At the PET-OMAD-S (machine-learned potential) level, Ga2AlBi3 [Pmm2] shows a compression modulus of 40 GPa.